Computed values

crystal & symmetry & case & functional & distance from the Cl atom to its nearest neighbour, Al (charge 0) [Å] & displacement of the Cl atom from the lattice site (charge 0) [Å] \\
\hline
ordered AlSb$_{0.75}$As$_{0.25}$ & P$\bar{4}$3m & Cl$_\text{Sb}$, ordered phase of the alloy & DD-RSH-CAM & 2.35 & 1.07 \\